With rVV10, we obtain for a nanosheet of ordered W$_{0.4}$Mo$_{0.6}$S$_{1.8}$Se$_{0.2}$ (remark: doubtful) an ionization energy of 5.80 eV.